Simulation summary

| crystal | functional | oxygen 1s binding-energy shift ΔEB [eV] | ΔBE(Si 2p, right atom) [eV] |
|---|---|---|---|
| Si(O)(O)–O–Si dimer capped with HO on the left and Br on the right (+0.5% strain) | r2SCAN ΔSCF with a full core hole | 0.60 | 1.66 |